Simulation summary

* CsZnP in P-6m2, -0.8% uniaxial strain along [1-100]: PET-OMAD-S (machine-learned potential) volume per atom 27 A^3/atom
* Ir2Pt in P-3m1: PBEsol volume per atom 14 A^3/atom
* HfGe in Immm: r2SCAN bulk modulus B 127 GPa
* GeTe5 in Cmcm: rev-vdW-DF2 (remark: doubtful: it includes the strain energy of another functional's geometry) E_f 0.2 eV/atom
* CoAu7 in I4/mmm, on the lattice of CoPd7: PBEsol+DMFT largest persistent d-electron local moment in the paramagnet 1.385 μ_B, highest instantaneous on-site magnetic moment of the d electrons 1.738 μ_B, ratio of the quasiparticle effective mass to the band mass 4.325
* Mg2ZnHgTe4 in Aem2: PBEsol E_f -0.5 eV/atom
* MoCo3Si5 in P3m1: RPA@r2SCAN E_f -0.3 eV/atom
* Co2PdPtNi5 in P-1, P-1 order with 0% unlike pairs: PBEsol (remark: doubtful: it relaxed to a cell whose proportions differ from the given one's by over 8%) magnetization M 0.8 μ_B/atom
* Sr2LuRuO6 in P4/mmm: vdW-DF2 (remark: not the ground state; doubtful) spin polarization near the Fermi level 46.58 %
* bcc Sn: r2SCAN+SOC near-Fermi-level density of states (DOS, window half-width ≈ 0.2 eV) 0.553 states/eV per atom, average band velocity magnitude at EF 15.32 10⁵ m/s
* Sn6H18F2N2Pd in C2/m, at 3 GPa: r2SCAN+SOC calculated Eg (direct) 2.211 eV
* RhPt5Cu4 in P4/mmm: PBEsol frequency of the lowest Γ-point optical mode (negative values denote imaginary frequencies) 42.13 cm^-1